cubic Mn7Al17O32 [P-43m]; r²SCAN; highest magnetic moment on any atom 3.92 μ_B; magnetic polarization J 0.11 T; spin polarization ratio at the Fermi energy (absolute value) 50 %; energy of the lowest non-ferromagnetic order relative to the ferromagnetic state -28 meV per magnetic atom
orthorhombic Nd11Ni4In9(100) surface [Cmmm], no spin; r²SCAN; E_surf 1.14 J m-2
monoclinic TiTaO4 [P2_1]; SCAN; atomic volume 10.3 Å³/atom
orthorhombic Sr3Cd2As2Se2(110) surface [Pnnm]; r²SCAN+rVV10; E_surf 0.61 J m-2